Within r2SCAN with spin–orbit coupling, orthorhombic BaAu2As4 in No. 70 is found to have a valence spin splitting of 0.00 meV, a valence spin splitting coefficient α of 0.00 eV Å, a conduction spin splitting of 0.00 meV and a conduction spin splitting coefficient α of 0.00 eV Å.